DFT results

crystal, case, theory, remark, result
α-quartz SiO2(10-10) with 7.6 vicinal silanols per nm², "etch step (*O)2Si(OH)2 + H2O(g) → (*O)Si(OH)3 + *OH (H2O breaking the Si-O back bond, with a neighbouring group of the surface as the proton's relay; once the site has reacted with 1 H2O), 1.31 nm² cell", HSE06-D3(BJ)//r2SCAN+rVV10 with a ωB97M-V cluster correction, not checked against measurements, pre-reaction adsorption energy (negative = favorable) -0.60 eV; energy of the product state with respect to the non-interacting reactants 0.06 eV
clean Ge(001)-(2×1) surface, "reaction SiH3CH3(g) → SiH3* + CH3* (dissociative adsorption; the two halves go to neighbouring atoms of two dimers in one row) at whichever two nearby dimer atoms give the lowest path (bare Ge and bare Ge), 2.56 nm² cell", r2SCAN+rVV10, not checked against measurements, "adsorption energy prior to reaction, negative for binding -0.52 eV; overall reaction energy, from the separated reactants to the product -1.21 eV; energy change from the separated reactants to the product, at the best site located -1.45 eV"
clean Si(001)-(2×1) surface, "reaction Si3H8(g) → Si3H7* + H* (dissociative adsorption) at facing atoms of two dimer rows (bare Si and bare Si), 2.36 nm² cell", r2SCAN+rVV10, not checked against measurements, "adsorption energy prior to reaction, negative for binding -0.75 eV; overall reaction energy, from the separated reactants to the product -2.34 eV"